| compound | space group | functional | site magnetic moment (max.) [μ_B] | μ_0M_s [T] | ferromagnetic stabilization energy relative to the lowest competing magnetic order [meV per magnetic atom] |
|---|---|---|---|---|---|
| sodium hexafluoroferrate (Na3FeF6) | Fm-3m | r²SCAN+U | 4.08 | 0.00 | -1 |